First-principles data

Formula; Symmetry; Functional; Remark; Result
Pt5In intermetallic; #189; DFT (PBEsol); -; theoretical band gap Eg 0.00 eV
Al4Ga3P6Sb; #160; PET-MAD-S 1.6 (machine-learned potential); without LO-TO splitting; highest Γ-point phonon frequency 464 cm⁻¹
WMoS4; P-6m2; r2SCAN+D3(BJ); -; atomic volume 17.9 Å^3/atom
Cd5STeSe3; P1; PET-OMAD-S (machine-learned potential); -; E_f -0.53 eV atom⁻¹
Ti5Ag3 intermetallic; #115; EAM (force field); without LO-TO splitting; highest Γ-point phonon frequency 373 cm⁻¹
BeCd3SeTe3; #160; MS2; doubtful: it includes the strain energy of another functional's geometry; E_mix (ref. BeCd3Se4 and BeCd3Te4, both P-43m) 11.93 meV/atom
BiF6KNaRb; #216; DFT (PBEsol); -; me* 1.18 mₑ
PbHg2ZnSe4; Pm; PET-MAD-S 1.6 (machine-learned potential); -; "arithmetic mean of the Voigt and Reuss shear moduli 12.23 GPa; E_Hill 32.94 GPa; polycrystalline Poisson's ratio ν (Hill average) 0.346; vL (polycrystal) 2.697 km s⁻¹; transverse wave speed cT in a polycrystalline solid 1.308 km s⁻¹; elastic Debye temperature θD 142.9 K"